According to HSE06, MgAl5 (space group P-6m2) has an electronic density of states near the Fermi level (within about 0.2 eV) of 0.338 states/eV per atom.